1. HfSiO4 in I41/amd, vacancy of O next to a vacancy of O, charge -1, spin 1/2, about C1 symmetry, nucleus: Hf with 7 O at 2.11 to 2.28 Å, 3.49 Å from the atom with the most spin: PBEsol on HSE06 geometries (remark: this charge is never the stable one) spin-up minus spin-down electron count in the atom's Voronoi cell 0.120 electrons
2. interstitial B in a stack of orthorhombic Hf0.5Zr0.5O2 between TiN(111) electrodes with 5.6 more O per nm², 1.6 Å from the electrode's outer plane at interface 1, 6.3×10¹³ per cm²: LAK (remark: one site in one model; the defect moves or rebonds away from this site; another form of the defect shifts it differently; the oxide holds a little charge at the Fermi level; only its sign was checked against measurements) electron barrier shift (positive for an increase in effective work function) 0.13 eV
3. thermal ALD of Rh on Rh(211) using Rh(acac)(CO)2 and HCOOH, doses: 10 Pa for 2 s then 100 Pa for 10 s, with 5 s purges, acac: acetylacetonate: a mean-field microkinetic model on r²SCAN+rVV10//rev-vdW-DF2 (worse than guessing on published processes) (remark: this model missed its lab check; every site acts as a step edge in the model; the precursor already loosens a ligand as it lands; the model has no sink for the precursor's carbon, so any that stays limits growth; the slab's lower magnetic state isn't used; no growth of Rh, with solid C favoured; that may be false, as this functional puts deposition too far uphill; not yet steady) net growth per cycle (GPC) of Rh at 100 °C 0.00 atoms/nm²
4. bare W(110), reaction [C4H11O3P]* + Ru(tmm)(CO)3 → [C4H11O3P]Ru(tmm)(CO)2* + CO (Ru(tmm)(CO)3 = tricarbonyl(trimethylenemethane)ruthenium) at a full inhibitor layer of butylphosphonic acid (bound by BuPO3H2 → PC4H10O3* + ½ H2; 5.4 per nm²), less one molecule per cell,, 1.48 nm² cell, gas at 10 Pa: transition-state theory on r²SCAN+rVV10 (remark: not checked against measurements; a structure isn't fully relaxed; from a constrained structure, not a true saddle; the reference layer relaxed to a lower form; with estimated vibrations) log₁₀ of the Arrhenius prefactor for the surface reaction starting from the adsorbed state, in s⁻¹, at 250 °C 10.3, decadic logarithm of the rate coefficient in s⁻¹ for reaction out of the adsorbed state at 250 °C -28.2